{"formula": "TiNH", "sg": "F-43m", "xc": "LDA", "remark": "doubtful: the cell's symmetry or starting geometry may have kept it from a lower structure; without LO-TO splitting", "top zone-centre optical mode [cm-1]": 1111}
{"formula": "SrZn3In", "sg": "I4mm", "xc": "SevenNet-l3i5 (machine-learned potential)", "remark": "without LO-TO splitting", "top zone-centre optical mode [cm-1]": 151}
{"formula": "MgNi2AuN", "sg": "P4/mmm, tetragonal", "xc": "PET-OMat-S (machine-learned potential)", "remark": "without LO-TO splitting", "top zone-centre optical mode [cm-1]": 608}
{"formula": "ZrVBi", "sg": "I4/mmm, tetragonal", "case": "at the lattice parameters of ZrVSb", "xc": "PBEsol", "remark": "without LO-TO splitting", "top zone-centre optical mode [cm-1]": 298}
{"formula": "TiAg3", "sg": "P63/mmc", "xc": "MACE-MPA-0 (machine-learned potential)", "remark": "without LO-TO splitting", "top zone-centre optical mode [cm-1]": 188}
{"formula": "TiCu2Al", "sg": "Fm-3m", "case": "-1.5% uniaxial strain along [110]", "xc": "PBEsol", "remark": "without LO-TO splitting", "top zone-centre optical mode [cm-1]": 307}
{"formula": "K2ZnGeCl6", "sg": "R3, rhombohedral", "case": "under biaxial strain of +3% in the (10-10) plane", "xc": "PBEsol", "remark": "without LO-TO splitting", "top zone-centre optical mode [cm-1]": 347}
{"formula": "Pd3Si", "sg": "Pm-3m, cubic", "xc": "HSE06", "remark": "without LO-TO splitting", "top zone-centre optical mode [cm-1]": 245}